the reaction CH3F* → CH3* + F* on Ir(111) / RPBE//rev-vdW-DF2 (remark: only an estimate, as no saddle converged; the reactant is unbound in this method, so this means little) / transition-state energy relative to the adsorbed reactant: 1.31 eV